DFT results

Within r²SCAN+rVV10, a vacuum-separated HfO2 (211) slab containing 5 cation planes and constructed from the antipolar orthorhombic structure (space group Pbca) (Miller indices referred to a 10.0 × 5.2 × 5.0 Å cell, under -1.5% biaxial strain, clean surfaces) (remark: not checked against measurements) is found to have an effective co-ordination number of cation layer 1, counting inwards from each face and averaging the two of 5.8, an effective co-ordination number of cation layer 2, counting inwards from each face and averaging the two of 6.9 and an effective co-ordination number of cation layer 3, counting inwards from each face and averaging the two of 6.8.
an unsupported (101) nanosheet comprising 3 cationic layers of t-Hf0.5Zr0.5O2 (P42/nmc) (hkl relative to a 3.6 Å × 3.6 Å × 5.2 Å cell, alternating Hf and Zr cation planes, each surface covered with 4 H2O per 45 Å² cell) was studied in r²SCAN+rVV10 (remark: not checked against measurements; it may have no barrier to the lower form; sensitive to the arrangement of H; only metastable), where its cation layer 1 effective coordination number (layers numbered from the higher-vacuum-level side) equals 6.0, its cation layer 2 effective coordination number (layers numbered from the higher-vacuum-level side) equals 6.4 and its cation layer 3 effective coordination number (layers numbered from the higher-vacuum-level side) equals 6.0.
a slab model of the orthorhombic Pca21 ZrO2 (100) surface (free-standing, 8 cation layers) (uncapped clean surfaces, c-axis polar) was studied in r²SCAN+rVV10 (remark: not checked against measurements), where its effective co-ordination number of cation layer 1, counting inwards from each face and averaging the two equals 4.8, its effective co-ordination number of cation layer 2, counting inwards from each face and averaging the two equals 6.1, its effective co-ordination number of cation layer 3, counting inwards from each face and averaging the two equals 6.5 and its effective co-ordination number of cation layer 4, counting inwards from each face and averaging the two equals 6.6.